Computed values

r²SCAN predicts that Cu3KO2 (space group P-3m1) has an effective mass of electrons of 1.15 m0.
TASK predicts that Be2CdHgTe4 (space group P3m1) has an effective mass of electrons of 0.16 m0.
PBEsol gives Ba2MgP2 (space group Cmc2_1) an effective mass of electrons of 0.44 m0.
PBEsol predicts that BeAl2Te4 (space group I-4) (remark: doubtful) has an effective mass of electrons of 1.43 m0.
TM predicts that InN4Sc2Y (space group Pmmm) has an effective mass of electrons of 0.30 m0.
vdW-DF-C09 gives RbTaF6 (space group Fm-3m) (remark: doubtful) an effective mass of electrons of 7.74 m0.
PBEsol gives CdPb3Se3Te (space group R3m) an effective mass of electrons of 0.22 m0.
r²SCAN predicts that Mg3Cd3Zn2O8 (space group P4mm) has an effective mass of electrons of 0.29 m0.
MS1 gives O6Ta3Zr (space group R-3) an effective mass of electrons of 2.68 m0.
HSE06 gives ordered ZnS0.2Te0.8 (space group I-4) an effective mass of electrons of 0.13 m0.
PBEsol gives ordered Hg0.25Zn0.75Te (space group Pmm2) an effective mass of electrons of 0.05 m0.
PBEsol+D3 predicts that As2Cs3Cu3 (space group R-3m) (remark: doubtful) has an effective mass of electrons of 0.51 m0.
HSE06 predicts that Ag2S2Se2SnZn (space group Fmm2) has an effective mass of electrons of 0.14 m0.
PBEsol predicts that Ge3O8Pb (space group R-3) has an effective mass of electrons of 0.13 m0.
PBEsol gives Au4Cs4SSe2Te (space group Imm2) an effective mass of electrons of 0.39 m0.
r2SCAN+SOC predicts that Cl6GeK2Mg (space group R-3) (remark: doubtful) has an effective mass of electrons of 0.57 m0.
HSE06 predicts that Ag2Al2S3Te (space group C2) has an effective mass of electrons of 0.22 m0.
LDA predicts that CaGeO7SiZr (space group P1) has an effective mass of electrons of 0.55 m0.
r2SCAN+rVV10 gives Ga3Al4P3As4 (space group R3m) (remark: doubtful) an effective mass of electrons of 0.35 m0.
AK13 gives Rb2MgICl3 (space group Immm) an effective mass of electrons of 0.75 m0.
r²SCAN gives Al2GaInO6 (space group R3m) an effective mass of electrons of 0.33 m0.
GFN1-xTB (tight binding) gives C5PbSi4 (space group P3m1) an effective mass of electrons of 0.85 m0.
r2SCAN+rVV10 predicts that Cl2Kr (space group P4_2/mnm) (remark: doubtful) has an effective mass of electrons of 1.15 m0.
LDA predicts that HgI4Mg2 (space group R-3m) has an effective mass of electrons of 0.38 m0.
PBEsol gives CdS5SeZn5 (space group P3m1) an effective mass of electrons of 0.15 m0.
r2SCAN+D4 gives ordered Sr0.75Ca0.25O (space group P-43m) an effective mass of electrons of 0.42 m0.
mBJ predicts that Ba2O3Sr (space group Immm) has an effective mass of electrons of 0.60 m0.
SCAN predicts that ordered Ga0.2Al0.8As (space group I-4m2) (remark: doubtful) has an effective mass of electrons of 0.32 m0.
PBEsol+D3(BJ) gives AlGa2NP2 (space group I-4m2) an effective mass of electrons of 0.15 m0.
rSCAN gives ordered InP0.5As0.5 (space group I-42d) an effective mass of electrons of 0.04 m0.
PBEsol gives BaMg2O8P2 (space group P-3) an effective mass of electrons of 0.50 m0.
r²SCAN predicts that BrC2CsN2 (space group R-3m) has an effective mass of electrons of 0.98 m0.